Computed values

Formula, Space group, System, Theory, Remark, Result
Hf5Ru6Zn, No. 71, -, DFT (r2SCAN), -, absorptive part ε_2 of the interband dielectric function averaged from 800 to 2500 nm 22
SnAs2Se4, No. 63, 119Sn Mössbauer parameters, DFT (r2SCAN), -, isomeric shift of Sn referred to CaSnO3 or SnO2 3.45 mm/s; QS(Sn) -2.10 mm/s; EFG V_zz (Sn) 24.6 ×10²¹ V/m²; quadrupole asymmetry parameter for tin 0.45
Sr3OsN3, No. 63, -, DFT (r2SCAN), -, mean atomic volume 18.4 Å3/atom
(SeBr3)(IBr2), No. 2, -, r2SCAN+rVV10, -, formation energy from the elements -0.10 eV atom⁻¹
Na2SbBr5, C2, -, r2SCAN+rVV10 shifted to the HSE06 gap, -, refractive index in the long-wavelength limit 2.13; optical permittivity ε_opt 4.53; refractive index n (λ = 589 nm) 3.00; optical birefringence (λ → ∞) 0.172; birefringence at 589 nm 2.116; direct absorption onset at α = 1 μm⁻¹ 2.03 eV
Y2Ni3PdP4, No. 115, -, DFT (r2SCAN), -, unscreened Drude plasma frequency ħω_p 3.87 eV; lowest bare plasma energy over all polarisations 2.97 eV; lowest bulk plasmon energy 18.47 eV; solar absorptance α_s (opaque) 45 %; visible light transmission (VLT) through a 10 nm film 26 %; hyperbolic bandwidth 0.00 eV
antiperovskite Sc3TlC, -, -, DFT (r2SCAN), -, mean atomic volume 18.7 Å3/atom
PaZrI4, No. 8, -, hybrid DFT (HSE06), -, theoretical band-gap energy 0.90 eV
CaFeV(P2O7)2, No. 1, -, r2SCAN+U, -, conduction-band effective mass at 7° from the a axis 34 m_e
Mg2Pd3Zn, No. 123, -, DFT (r2SCAN), "metallic, and in good metals electrons carry most of the heat", carrier thermal conductivity at room temperature according to the Wiedemann–Franz law 180 W m-1 K-1; Pugh's ductility index (B/G) 2.36; longitudinal elastic wave velocity (v_l) 4.82 km/s; v_t 2.51 km/s; average sound velocity 2.81 km/s; Θ_D 338 K; minimum lattice thermal conductivity 0.90 W m-1 K-1
Rb2SnO2, No. 19, -, DFT (r2SCAN), -, band-gap shift per unit pressure 58.3 meV/GPa; theoretical volume deformation potential of the band gap a_V -1.14 eV; theoretical a_V (lowest direct gap) -1.14 eV; bulk modulus B 19.5 GPa
TlCeCuS3, Cmcm, -, DFT (r2SCAN), -, number of 3d electrons per copper atom in filled states 9.7; centroid of the occupied Cu 3d PDOS (E_VBM = 0) -1.94 eV; number of 3p electrons per sulfur atom in filled states 4.6; centroid of the occupied S 3p PDOS (E_VBM = 0) -2.48 eV